cubic Laves phase TiCo2, Pt_Co center, on 1 of 16 sublattice sites
functional: HSE06
substitution energy E_sub: -1.4 eV

Pd13Te3 (Fd-3m), Br_Te center (site 2 of 2), on 1 of 6 sublattice sites
functional: BEEF-vdW
remark: doubtful: it includes the strain energy of another functional's geometry
substitution energy E_sub: 1.6 eV

1T-niobium disulfide (P-3m1), O_S center, on 1 of 18 sublattice sites
functional: r2SCAN+D3(BJ)
substitution energy E_sub: -1.8 eV

ordered GaP0.5As0.5 (Pm), S_P center (site 1 of 4), on 1 of 8 sublattice sites
functional: r2SCAN
remark: doubtful
substitution energy E_sub: 0.6 eV

chalcopyrite CuAlS2 (I-42d), Se substituting for Al, 1 in 8
functional: PBEsol
remark: doubtful
substitution energy E_sub: 4.4 eV

Co2Al3Si (Fd-3m), Pd_Co center, on 1 of 8 sublattice sites
functional: PET-OMat-S (machine-learned potential)
substitution energy E_sub: 0.3 eV

Ta2Nb3CN4 (P-6m2), B_N center (next to 3 Nb and 3 Ta), on 1 of 16 sublattice sites
functional: PBEsol
substitution energy E_sub: 3.5 eV

Cd2Hg2S3Se (Pm), Cl substituting for Se, 1 in 4
functional: PET-OMat-S (machine-learned potential)
substitution energy E_sub: -0.8 eV

ordered Ga1.5Al1.5N2P (P-4m2), C_P center, on 1 of 8 sublattice sites
functional: r2SCAN+D3(BJ)-ATM
substitution energy E_sub: 0.6 eV

CuPtF6 (R-3), Rh substituting for Pt, 1 in 4
functional: r2SCAN
substitution energy E_sub: -1.5 eV

hP12-tungsten diboride (P63/mmc), S_B center (site 3 of 3), on 1 of 32 sublattice sites
functional: HSE06
substitution energy E_sub: 3.2 eV

Cd2P3I (C2/c), Br_I center, on 1 of 6 sublattice sites
functional: r2SCAN
substitution energy E_sub: -0.5 eV

K3InP2 (C2/c), S substituting for P, 1 in 8
functional: MACE-MPA-0 (machine-learned potential)
substitution energy E_sub: -1.3 eV

germanium diselenide (I-42d), Si_Ge center, on 1 of 16 sublattice sites
functional: LDA
remark: doubtful: it includes the strain energy of another functional's geometry
substitution energy E_sub: -0.6 eV

ordered In0.625Ga0.25Al0.125N (P3m1), As_N center (site 2 of 8), on 1 of 24 sublattice sites
functional: SevenNet-l3i5 (machine-learned potential)
substitution energy E_sub: 1.8 eV

Ge7S2SeTe4 (Cm), Bi_Te center (site 4 of 4), on 1 of 12 sublattice sites
functional: r2SCAN
remark: doubtful: it relaxed to a cell whose proportions differ from the given one's by over 8%
substitution energy E_sub: 1.4 eV

LaZr4Se8 (R-3m), S_Se center (3-fold site), on 1 of 16 sublattice sites
functional: HSE06
substitution energy E_sub: -0.3 eV

Si6Ge5Sn (Pm), B_Si center (site 4 of 6), on 1 of 24 sublattice sites
functional: PBEsol
substitution energy E_sub: 0.7 eV

LuScTa2O8 (P2), Zr_Ta center (site 2 of 2), on 1 of 4 sublattice sites
functional: PBEsol
substitution energy E_sub: 1.3 eV

BaTiPt (P4/nmm), Au substituting for Pt, 1 in 8
functional: r2SCAN
substitution energy E_sub: 1.1 eV

UV2 (Fd-3m), La_U center, on 1 of 8 sublattice sites
functional: PBEsol
substitution energy E_sub: 1.3 eV

silica (P1), Sn_Si center (site 1 of 4), on 1 of 16 sublattice sites
functional: LDA
remark: doubtful: it includes the strain energy of another functional's geometry
substitution energy E_sub: 5.1 eV

Pd2In3 (P-3m1), Fe_Pd center, on 1 of 12 sublattice sites
functional: r2SCAN
substitution energy E_sub: 1.9 eV

Y4RhAl (F-43m), Au_Rh center, on 1 of 4 sublattice sites
functional: LDA
remark: doubtful: it includes the strain energy of another functional's geometry
substitution energy E_sub: 0.2 eV